Calculated properties

## polar orthorhombic hafnium(IV) oxide [Pca21]
rev-vdW-DF2 results
electron effective mass: 1.82 m_0

## La3Ti2N3O4 [I-4m2]
PBE results
electron effective mass: 0.42 m_0

## strontium magnesium platinum oxide Sr3MgPtO6 [R-3c], ε_[1-100] = +0.8%, uniaxial
revPBE results
remark: doubtful
electron effective mass: 3.45 m_0

## ordered Cd0.25Zn0.75S [P3m1], (0001) biaxial strain, ε = +2%
PW91 results
electron effective mass: 0.16 m_0

## 2H-SiC [P63mc], +2.25% shear strain between [1-100] and [0001]
LDA results
electron effective mass: 0.36 m_0
observed: unstrained SiC (phase not stated): electron mass = 0.6 m_e (mean value)

## ordered BeZnSe0.5S0.5Te [P3m1]
revPBE results
electron effective mass: 0.28 m_0

## ordered CaBr1.5Cl0.5 [Pm], ε_[001] = +2.4%, uniaxial
revTPSS results
electron effective mass: 0.76 m_0

## SnMgO2, sheet, -2% biaxial strain in its plane
PBEsol results
electron effective mass: 0.68 m_0

## ordered W0.5Mo0.5S2, free-standing 2D crystal, ΔL/L_0 = +1.5% along the in-plane direction orthogonal to a shortest lattice vector, other dimensions clamped
GFN1-xTB (tight binding) results
electron effective mass: 0.47 m_0

## SnGeSi2O8 [P3], +0.8% biaxial strain in the (0001) plane
PBE+D3 results
electron effective mass: 0.63 m_0

## GeSi2 [P3m1], ε_[0001] = -1%, uniaxial
PW91 results
electron effective mass: 0.28 m_0

## Li2SrGeS4 [I-42m], +1.6% biaxial strain in the (001) plane
GLLB-SC results
electron effective mass: 0.49 m_0

## ordered MgS0.8Se0.2 [Imm2]
r2SCAN results
electron effective mass: 0.26 m_0

## tetragonal sodium metaniobate [P4/mbm], (110) biaxial strain, ε = +2%
PBE results
remark: doubtful
electron effective mass: 0.42 m_0

## gallium monotelluride (GaTe), free-standing 2D crystal, in-plane uniaxial ε = +1%, ⊥ shortest lattice translation
PBEsol+D3 results
electron effective mass: 0.27 m_0

## In2GeSiO7 [Cm]
PBEsol results
electron effective mass: 0.30 m_0